Compound & Space group & System & Method & Vacuum work function [eV] \\
\hline
(101)-oriented orthorhombic FeN$_{2}$ surface & Pnnm & outermost layer N, subsurface Fe & r2SCAN & 4.48 \\
(001)-oriented triclinic Mo$_{6}$EuS$_{8}$ surface & - & outermost layer half a plane of Eu, subsurface S & r2SCAN & 4.56 \\
(0001)-oriented rhombohedral Rh$_{3}$La surface & R-3m & outermost layer half a plane of Rh, subsurface La & r2SCAN & 2.61 \\
(101)-oriented tetragonal Al$_{8}$Cu$_{4}$Er surface & I4/mmm & outermost layer half a plane of Al, subsurface Al and Cu$_{2}$Al$_{2}$ & r2SCAN & 4.31 \\
(11-20)-oriented trigonal Al$_{2}$Fe$_{7}$ surface & P-3m1 & outermost layer Al2Fe7, subsurface Al2Fe7 & r2SCAN & 4.73 \\
(112)-oriented tetragonal Ga$_{3}$CuLa surface & I4mm & outermost layer Cu, subsurface LaGa$_{2}$ & r2SCAN & 3.66 \\
(101)-oriented orthorhombic ordered TiGe$_{0.25}$Si$_{1.75}$ surface & I2$_{1}$2$_{1}$2$_{1}$ & outermost layer Ti, subsurface Si, Si, Ti, Si, Si, Ti, Si, Si, Ti, Si, Si, Ti, Si, Si, Ti and Si & r2SCAN & 3.64 \\
(110)-oriented cubic Zn$_{20}$Ru$_{2}$Y surface & Fd-3m & outermost layer 0.5 Zn (out of 5 Zn), subsurface YRuZn$_{5}$, 5 Zn and 2 Zn & r2SCAN & 3.83 \\
(110)-oriented cubic Al$_{3}$Fe$_{2}$Si surface & Fd-3m & outermost layer Fe$_{2}$Al$_{2}$Si, subsurface Fe & r2SCAN & 4.65 \\
(001)-oriented monoclinic Sc$_{6}$Se$_{2}$S$_{3}$ surface & C2/m & outermost layer 3 Sc, subsurface 3 S & r2SCAN & 4.05 \\
(011)-oriented monoclinic Ni$_{3}$CoSi$_{4}$ surface & Pm & outermost layer 2 Si, subsurface 2 Ni & r2SCAN & 4.64 \\
(10-11)-oriented rhombohedral InAg$_{4}$P$_{10}$ surface & R3m & outermost layer AgP$_{3}$, subsurface 3 P & r2SCAN & 5.50 \\